DFT results

r²SCAN predicts that the F–N complex (FS–NS) in molybdenite (molybdenum disulfide) [P63/mmc, No. 194] (2H polytype, at the measured lattice, charge 0, atom: Mo with 1 N at 1.98 Å, 1 F at 2.27 Å and 4 S at 2.39 to 2.40 Å, 2.0 Å from the defect) has a Mo Bader charge q (ground state) of 1.47 e and a shift in the QTAIM atomic charge of Mo from its value in the defect-free crystal of 0.21 e.
r2SCAN on r2SCAN+rVV10 geometries gives a Mo atom (in ClMoO2; bonded to 2 O and Cl, and to 2 O and N of the surface) of the adsorbed product of the step N-H* + MoO2Cl2 → N-MoO2Cl* + HCl on aminated monoclinic HfO2(001), with 3.8 bridging NH2 and 3.8 bridging OH per nm² (coverage 0.95 per nm²) (remark: the surface is metastable, as it has a lower form; the product may have lower forms) a ground-state QTAIM charge of Mo of 2.61 e.
r²SCAN predicts that an extra Mo atom in borosilicate glass with four B to 15 Si (charge 0, mean over cells) (remark: the glass is a bond-switching model) has a Bader charge on the molybdenum (Mo) atom before migration of 1.01 e, a M_tot (initial state of migration) of 4 μB, a nearest-neighbour distance of Mo in the initial state of migration of 1.98 Å and a lattice strain energy of the amorphous network before the migration jump of 6.16 eV.
r2SCAN on r2SCAN+rVV10 geometries predicts that a surface Mo atom (bonded to 2 O and 10 Mo; 1.1 Å below the surface's top heavy atom; one of 8 alike) of Mo(110), with half a layer of O in threefold hollows (2×1) has a ground-state QTAIM charge of Mo of 0.61 e and a Mo Bader charge (core-hole state, incl. hole charge) of 0.15 e.
r2SCAN on r2SCAN+rVV10 geometries gives a Mo atom (in ClMoO2; bonded to 2 O and Cl, and to O of the surface) of the adsorbed product of the step MoO2Cl2 → MoO2Cl* + Cl* on pristine (101) facet of anatase TiO2 (coverage 0.86 per nm²) (remark: the product may have lower forms; less sure, as electrons probably drifted into a level that the hole pulls down) a Mo Bader charge (core-hole state, incl. hole charge) of 2.29 e and a number of electrons gained by the adsorbate on core-hole formation from Bader analysis, which overestimates the charge transfer of 0.50.
r²SCAN predicts that Mo substituting for W in amorphous W39Si23N38 (mean over sites) (remark: a learned potential made the glass) has a Bader effective charge of Mo, positive for electron loss of 0.81 e, a volume enclosed by the zero-flux surfaces around Mo of 14.3 Å^3, a magnetic moment on Mo of 0.1 μB and a nearest-neighbor distance of Mo of 2.08 Å.
r²SCAN gives an extra Mo atom in amorphous HfSiO4 (charge +4, mean over cells' lowest sites) (remark: a learned potential made the glass) a Bader effective charge of Mo, positive for electron loss of 2.28 e and a N↑ − N↓ of 2 μB.
r2SCAN on r2SCAN+rVV10 geometries gives a Mo atom (bonded to O and 4 Cl, and to 2 Ir of the surface) of intact adsorbed MoOCl4 on bare Ir(111) (coverage 0.98 per nm²) (remark: partly dissociated, with a bond stretched by over 18%; at best metastable, as a reacted form is lower) a ground-state QTAIM charge of Mo of 1.88 e, a Mo Bader charge (core-hole state, incl. hole charge) of 1.42 e and a number of electrons gained by the adsorbate on core-hole formation from Bader analysis, which overestimates the charge transfer of 1.20.
r²SCAN gives a Mo atom (bonded to 3 Al at 2.63 to 3.09 Å and 10 Mo at 2.68 to 3.23 Å; in the electrode's outer plane) in a stack of amorphous Al2O3 layer contacted on both sides by Mo(110) (remark: one small model of the interface; the stack has a lower, rebuilt form) a ground-state QTAIM charge of Mo of -0.59 e.
r2SCAN+rVV10 predicts that Mo/1H-MoSe2 monolayer with one upper-face Se monovacancy (one Mo atom, no substrate) (where it lands from above) has a Bader effective charge of Mo, positive for electron loss of 0.49 e, a Hirshfeld spin moment of Mo of 1.94 μB, a N↑ − N↓ of 2 μB and a minimum Mo-Mo interatomic separation of 2.53 Å.
r²SCAN predicts that a single interstitial Mo atom in a-TiO2 (charge +6, mean over cells) (remark: a learned potential made the glass) has a Bader charge on the molybdenum (Mo) atom before migration of 2.83 e, a M_tot (initial state of migration) of 0 μB, a nearest-neighbour distance of Mo in the initial state of migration of 1.71 Å and a lattice strain energy of the amorphous network before the migration jump of 12.71 eV.
r2SCAN on r2SCAN+rVV10 geometries gives a Mo atom (in F4Mo; bonded to 4 F, and to W of the surface) of reacted MoF6 (split into F4Mo (on W) and 2 × F (on W)) on clean W(110) (coverage 0.88 per nm²) (remark: other products may be lower) a ground-state QTAIM charge of Mo of 1.44 e, a Mo Bader charge (core-hole state, incl. hole charge) of 1.12 e, a local spin magnetic moment on Mo in the ground state of 0.01 μB, a local spin magnetic moment on Mo in the core-hole state of -1.07 μB and a number of electrons gained by the adsorbate on core-hole formation from Bader analysis, which overestimates the charge transfer of 1.21.
r2SCAN on r2SCAN+rVV10 geometries gives a Mo atom (bonded to 2 O and 2 Cl, and to Rh of the surface) of intact adsorbed MoO2Cl2 on clean Rh(111) (coverage 1.01 per nm²) (remark: at best metastable, as a reacted form is lower) a ground-state QTAIM charge of Mo of 2.08 e, a Mo Bader charge (core-hole state, incl. hole charge) of 1.63 e and a number of electrons gained by the adsorbate on core-hole formation from Bader analysis, which overestimates the charge transfer of 1.14.
r2SCAN on r2SCAN+rVV10 geometries gives a surface Mo atom (bonded to 3 N; 2.2 Å below the surface's top heavy atom; one of 16 alike) of clean β-Mo2N(001) slab a ground-state QTAIM charge of Mo of 0.72 e, a Mo Bader charge (core-hole state, incl. hole charge) of 0.28 e and a range (max − min) of Mo 3d5/2 shifts over like atoms in the initial-state approximation of 0.18 eV.
r²SCAN predicts that vacancy-mediated Mo diffusion in hexagonal Re (rhenium) [P63/mmc, No. 194] (on Re's site, paired with a vacancy of Re) has a Bader charge of Mo in the lowest-energy configuration of 0.59 e, a Mo magnetic moment in the lowest-energy configuration of 0.0 μB, a defect-induced volume change upon relaxation, lowest-energy state of -3.6 Å^3 and a d_min(Mo-Re) in the lowest-energy configuration of 2.70 Å.
r²SCAN gives a Mo substitutional (MoOs) in hexagonal Os (osmium) [P63/mmc, No. 194] a QTAIM atomic charge q(Mo) of 0.98 e, a magnetic moment on the Mo atom of 0.0 μB, a defect relaxation volume of 1.3 Å^3 and a minimum Mo-Os distance of 2.68 Å.
r2SCAN on r2SCAN+rVV10 geometries gives a Mo atom (in ClMoO2; bonded to 2 O and Cl, and to O of the surface) of the adsorbed product of the step MoO2Cl2 → MoO2Cl* + Cl* on adsorbate-free In2O3(111) in the bixbyite structure (coverage 0.56 per nm²) (remark: the product may have lower forms; less sure, as electrons probably drifted into a level that the hole pulls down) a Mo Bader charge (core-hole state, incl. hole charge) of 2.25 e and a number of electrons gained by the adsorbate on core-hole formation from Bader analysis, which overestimates the charge transfer of 0.61.
r²SCAN predicts that vacancy-mediated Mo diffusion in hexagonal TiB2 (titanium diboride) [P6/mmm, No. 191] (on Ti's site, paired with a vacancy of Ti) has a Bader charge of Mo in the lowest-energy configuration of 1.05 e, a Mo magnetic moment in the lowest-energy configuration of 0.0 μB, a defect-induced volume change upon relaxation, lowest-energy state of -2.2 Å^3, a d_min(Mo-B) in the lowest-energy configuration of 2.37 Å and a d_min(Mo-Ti) in the lowest-energy configuration of 3.01 Å.
r2SCAN+rVV10 gives one Mo atom on free-standing monolayer h-BN with a 21.8° tilt boundary of pentagons and heptagons, with B-B bonds (where it lands from below) a Bader effective charge of Mo, positive for electron loss of 0.21 e, a Hirshfeld spin moment of Mo of 5.32 μB, a N↑ − N↓ of 6 μB and a shortest Mo-B distance of 2.65 Å.
r²SCAN gives a single Mo impurity in organosilicate low-k glass (SiCOH) with one methyl group for each three Si (charge 0, mean over cells) (remark: the glass is a bond-switching model) a Bader charge on the molybdenum (Mo) atom before migration of 0.99 e, a M_tot (initial state of migration) of 4 μB, a nearest-neighbour distance of Mo in the initial state of migration of 1.72 Å and a lattice strain energy of the amorphous network before the migration jump of 5.09 eV.
r²SCAN gives Mo migration by the interstitial mechanism in WC [P-6m2] a Bader charge of Mo in the lowest-energy configuration of 0.24 e, a Mo magnetic moment in the lowest-energy configuration of 0.0 μB, a defect-induced volume change upon relaxation, lowest-energy state of 19.2 Å^3, a d_min(Mo-C) in the lowest-energy configuration of 2.16 Å and a d_min(Mo-W) in the lowest-energy configuration of 2.32 Å.
r²SCAN gives a single interstitial Mo atom in a-Ru50Zr50 (relaxed from the largest voids, mean over sites) (remark: a learned potential made the glass) a Mo Bader charge at the local minimum of -0.42 e, a QTAIM atomic volume of Mo at the equilibrium position of 19.8 Å^3, a magnetic moment of Mo at rest (not at a saddle point) of 0.0 μB and a separation of the molybdenum atom from its closest neighbor in the relaxed state of 2.47 Å.
r²SCAN gives an extra Mo atom in amorphous AlN (charge +3, mean over cells' lowest sites) (remark: a learned potential made the glass) a Bader effective charge of Mo, positive for electron loss of 1.26 e and a N↑ − N↓ of 1.7 μB.
r2SCAN on r2SCAN+rVV10 geometries predicts that a Mo atom (in Cl3HMo; bonded to H and 3 Cl, and to O of the surface) of the adsorbed product of the step O-MoCl4* + AlHMe2 → O-MoHCl3* + AlMe2Cl (earlier: MoCl5 binds at O-H and loses Cl as HCl) on (101) face of alpha-cristobalite SiO2 carrying 4.9 hydroxyls per square nanometre as single silanols (coverage 0.61 per nm²) (remark: the product may have lower forms; less sure, as electrons probably drifted into a level that the hole pulls down) has a Mo Bader charge (core-hole state, incl. hole charge) of 1.71 e, a local spin magnetic moment on Mo in the core-hole state of 0.76 μB and a number of electrons gained by the adsorbate on core-hole formation from Bader analysis, which overestimates the charge transfer of 0.36.